First-principles data

Compound & Functional & Remark & Formation energy (against CH4(g) and H2(g)) [eV] \\
\hline
CCHCCHCHCC adsorbed on the Ru(10$\bar{1}$1) surface & RPBE//rev-vdW-DF2 & the same calculation in rev-vdW-DF2 missed its lab check & 8.58 \\